binary-encounter-Bethe (BEB) theory on G0W0 levels//ωB97X-D3(BJ) run on gaseous Ru(OH), name: hydroxoruthenium (remark: not checked against measurements) finished: electron-impact total ionization cross section (TICS) at 50 eV = 9.70 Å², electron-impact total ionization cross section (TICS) at 70 eV = 10.1 Å², electron-impact total ionization cross section (TICS) at 100 eV = 9.85 Å², electron-impact total ionization cross section (TICS) at 200 eV = 8.00 Å², electron-impact total ionization cross section (TICS) at 500 eV = 4.82 Å², electron-impact total ionization cross section (TICS) at 1000 eV = 2.95 Å²
binary-encounter-Bethe (BEB) theory on G0W0 levels//ωB97X-D3(BJ) run on gaseous CoCp(C2Me2), name: (2-butyne)(cyclopentadienyl)cobalt (remark: not checked against measurements; a ground state's spin is unsure) finished: electron-impact total ionization cross section (TICS) at 50 eV = 25.1 Å², electron-impact total ionization cross section (TICS) at 70 eV = 26.7 Å², electron-impact total ionization cross section (TICS) at 100 eV = 26.3 Å², electron-impact total ionization cross section (TICS) at 200 eV = 21.4 Å², electron-impact total ionization cross section (TICS) at 500 eV = 13.0 Å², electron-impact total ionization cross section (TICS) at 1000 eV = 8.01 Å²
binary-encounter-Bethe (BEB) theory on G0W0 levels//ωB97X-D3(BJ) run on gaseous Sb(OEt), name: ethoxoantimony (remark: not checked against measurements) finished: electron-impact total ionization cross section (TICS) at 50 eV = 12.1 Å², electron-impact total ionization cross section (TICS) at 70 eV = 12.5 Å², electron-impact total ionization cross section (TICS) at 100 eV = 11.9 Å², electron-impact total ionization cross section (TICS) at 200 eV = 9.25 Å², electron-impact total ionization cross section (TICS) at 500 eV = 5.34 Å², electron-impact total ionization cross section (TICS) at 1000 eV = 3.22 Å²
binary-encounter-Bethe (BEB) theory on Hartree-Fock orbitals with an ωB97M-V threshold run on gaseous VH(OEt)3, name: triethoxohydridovanadium (remark: not checked against measurements) finished: electron-impact total ionization cross section (TICS) at 50 eV = 21.1 Å², electron-impact total ionization cross section (TICS) at 70 eV = 23.1 Å², electron-impact total ionization cross section (TICS) at 100 eV = 23.2 Å², electron-impact total ionization cross section (TICS) at 200 eV = 19.2 Å², electron-impact total ionization cross section (TICS) at 500 eV = 11.6 Å², electron-impact total ionization cross section (TICS) at 1000 eV = 7.15 Å²